Formula & Symmetry & Case & Method & Remark & Substitution energy E$_{sub}$ [eV] \\
\hline
RuPd$_7$ & #225 & Mn dopant on a Ru site, 1-in-4 replacement & HSE06 & doubtful: the cells may be in different spin or electronic states, so their differences needn't come from the stated change & -6.4 \\
Y2Ni3TiGe4 & P-4m2 & Pd substituting for Ni (8-fold site), 1 in 12 & LDA & doubtful: it includes the strain energy of another functional's geometry & -0.6 \\
AgAl3As2Te2 & P-4m2 & Cd substituting for Ag, 1 in 4 & HSE06 & doubtful: it includes the strain energy of another functional's geometry & 1.0 \\
ZnMoO$_4$ & #12 & N dopant on an O site (site 3 of 5), 1-in-16 replacement & PBEsol & - & 4.5 \\